At the PBEsol on HSE06 geometries level, a Na(i)-Mg(Si) pair in low quartz (SiO2) (charge 0, spin 1/2, about C1 symmetry, nucleus: Na with 6 O at 2.19 to 2.46 Å, part of the defect, 2.46 Å from the atom with the most spin) shows an e²qQ/h for ²³Na of -5.27 MHz and a Voronoi spin population of the atom of -0.003 electrons.
At the r²SCAN on HSE06 geometries level, a Na(Mg)-N(O) pair in MgO (charge +1, spin 1/2, about Cs symmetry, nucleus: Na with 5 O at 2.20 to 2.23 Å and 1 N at 2.70 Å, part of the defect, 2.7 Å from the atom with the most spin) (remark: this charge is never the stable one) shows an e²qQ/h for ²³Na of 5.58 MHz and a Voronoi spin population of the atom of -0.001 electrons.